Simulation summary

According to r²SCAN, MgHfIrIn intermetallic (space group F-43m) has a near-Fermi-level density of states (DOS, window half-width ≈ 0.2 eV) of 0.398 states/eV per atom and an average Fermi velocity of 4.000 10⁵ m/s.

According to r2SCAN+SOC, ordered Hf0.5Ti0.5N (space group Pmma) (in the HfMoN2 lattice) has a near-Fermi-level density of states (DOS, window half-width ≈ 0.2 eV) of 0.421 states/eV per atom.

At the rMS-RPBEl level, ScHf3Nb2 intermetallic (space group P-62m) shows a near-Fermi-level density of states (DOS, window half-width ≈ 0.2 eV) of 1.207 states/eV per atom.

According to GGA-PBEsol, tungsten silicide (WSi) (space group P4/nmm) (uniaxial strain ε = +1% along [100]) has a near-Fermi-level density of states (DOS, window half-width ≈ 0.2 eV) of 0.244 states/eV per atom, an average Fermi velocity of 4.719 10⁵ m/s, a strain energy of 1.267 meV per atom and a longitudinal stress in uniaxial tension (+) or compression (−) of 2.869 GPa.